First-principles data

tetragonal Ba₃Sr₁₂Ca (space group P4/mmm) by r2SCAN meta-GGA => principal component of the electric field gradient at the calcium site -0.08 ×10²¹ V/m², quadrupole asymmetry parameter for calcium 0.00, absolute value of eQV_zz/h at the calcium nucleus 0.075 MHz, highest Ca NQR frequency 0.016 MHz
monoclinic BaCa₃Zn (space group P2₁/m) by r2SCAN meta-GGA => principal component of the electric field gradient at the barium site -4.93 ×10²¹ V/m², quadrupole asymmetry parameter for barium 0.81, absolute value of eQV_zz/h at the barium nucleus 28.1 MHz, highest Ba NQR frequency 15.5 MHz, principal component of the electric field gradient at the zinc site -1.05 ×10²¹ V/m², quadrupole asymmetry parameter for zinc 0.23
tetragonal K₂TiI₂Cl₄ (space group I4/mmm) by r2SCAN+rVV10 => principal component of the electric field gradient at the chlorine site 6.56 ×10²¹ V/m², quadrupole asymmetry parameter for chlorine 0.40, absolute value of eQV_zz/h at the chlorine nucleus 13.0 MHz, highest Cl NQR frequency 6.64 MHz
tetragonal TiNbMoAl (space group P4mm) by r2SCAN meta-GGA => principal component of the electric field gradient at the aluminum site -1.32 ×10²¹ V/m², quadrupole asymmetry parameter for aluminum 0.00, absolute value of eQV_zz/h at the aluminum nucleus 4.67 MHz, highest Al NQR frequency 1.40 MHz
kesterite Ag₂ZnSnS₄ by r2SCAN meta-GGA => principal component of the electric field gradient at the sulfur site 11.3 ×10²¹ V/m², quadrupole asymmetry parameter for sulfur 0.40, absolute value of eQV_zz/h at the sulfur nucleus 18.9 MHz, highest S NQR frequency 9.70 MHz
monoclinic Be₂Br₃Cl (space group Cm) by r2SCAN+rVV10 => principal component of the electric field gradient at the beryllium site -0.038 ×10²¹ V/m², quadrupole asymmetry parameter for beryllium 0.19, absolute value of eQV_zz/h at the beryllium nucleus 0.048 MHz, highest Be NQR frequency 0.024 MHz, principal component of the electric field gradient at the chlorine site -10.4 ×10²¹ V/m², quadrupole asymmetry parameter for chlorine 0.10
monoclinic ScHf₃Pd₄ (space group Pm) by r2SCAN meta-GGA => principal component of the electric field gradient at the scandium site 2.55 ×10²¹ V/m², quadrupole asymmetry parameter for scandium 0.82, absolute value of eQV_zz/h at the scandium nucleus 13.6 MHz, highest Sc NQR frequency 2.70 MHz
monoclinic HfNbSe₄ (space group P2/m) by r2SCAN+rVV10 => principal component of the electric field gradient at the hafnium site -11.3 ×10²¹ V/m², quadrupole asymmetry parameter for hafnium 0.32, absolute value of eQV_zz/h at the hafnium nucleus 922 MHz, highest Hf NQR frequency 195 MHz, principal component of the electric field gradient at the niobium site -5.74 ×10²¹ V/m², quadrupole asymmetry parameter for niobium 0.32
YGaTe3 (space group Ama2) by r2SCAN+rVV10 => principal component of the electric field gradient at the yttrium site -2.51 ×10²¹ V/m², quadrupole asymmetry parameter for yttrium 0.87, principal component of the electric field gradient at the gallium site -2.02 ×10²¹ V/m², quadrupole asymmetry parameter for gallium 0.84, absolute value of eQV_zz/h at the gallium nucleus 8.37 MHz, highest Ga NQR frequency 4.65 MHz
orthorhombic PrPdSn (space group Pnma) by r2SCAN meta-GGA => principal component of the electric field gradient at the palladium site 4.20 ×10²¹ V/m², quadrupole asymmetry parameter for palladium 0.55, absolute value of eQV_zz/h at the palladium nucleus 67.0 MHz, highest Pd NQR frequency 19.1 MHz, principal component of the electric field gradient at the tin site 9.28 ×10²¹ V/m², quadrupole asymmetry parameter for tin 0.09
YCu2Sb2O4Se2 (space group I4/mmm) by r2SCAN+rVV10 => principal component of the electric field gradient at the yttrium site -4.11 ×10²¹ V/m², quadrupole asymmetry parameter for yttrium 0.00, principal component of the electric field gradient at the copper site 1.62 ×10²¹ V/m², quadrupole asymmetry parameter for copper 0.00, absolute value of eQV_zz/h at the copper nucleus 8.63 MHz, highest Cu NQR frequency 4.31 MHz
tetragonal Ba₂Pt₄Sn₃Ge (space group P4̄m2) by r2SCAN meta-GGA => principal component of the electric field gradient at the barium site 0.74 ×10²¹ V/m², quadrupole asymmetry parameter for barium 0.76, absolute value of eQV_zz/h at the barium nucleus 4.21 MHz, highest Ba NQR frequency 2.30 MHz, principal component of the electric field gradient at the germanium site -6.92 ×10²¹ V/m², quadrupole asymmetry parameter for germanium 0.00
triclinic C₈H₈ClN₃O₅Ru (space group P1̄) by r2SCAN+rVV10 => principal component of the electric field gradient at the ruthenium site 7.23 ×10²¹ V/m², quadrupole asymmetry parameter for ruthenium 0.91, absolute value of eQV_zz/h at the ruthenium nucleus 80.4 MHz, highest Ru NQR frequency 21.6 MHz, principal component of the electric field gradient at the chlorine site 15.2 ×10²¹ V/m², quadrupole asymmetry parameter for chlorine 0.07
orthorhombic YSc₅Zn₆ (space group Immm) by r2SCAN meta-GGA => principal component of the electric field gradient at the yttrium site -1.64 ×10²¹ V/m², quadrupole asymmetry parameter for yttrium 0.33
orthorhombic Y(SeO₃)Br (space group Pnma) by r2SCAN meta-GGA => principal component of the electric field gradient at the yttrium site -6.62 ×10²¹ V/m², quadrupole asymmetry parameter for yttrium 0.26, principal component of the electric field gradient at the selenium site -35.6 ×10²¹ V/m², quadrupole asymmetry parameter for selenium 0.19, principal component of the electric field gradient at the bromine site 11.4 ×10²¹ V/m², quadrupole asymmetry parameter for bromine 0.33
tetragonal La₂Pd₄AgGa₃ (space group P4̄m2) by r2SCAN meta-GGA => principal component of the electric field gradient at the lanthanum site -4.26 ×10²¹ V/m², quadrupole asymmetry parameter for lanthanum 0.55, absolute value of eQV_zz/h at the lanthanum nucleus 21.2 MHz, highest La NQR frequency 4.41 MHz, principal component of the electric field gradient at the silver site 2.62 ×10²¹ V/m², quadrupole asymmetry parameter for silver 0.00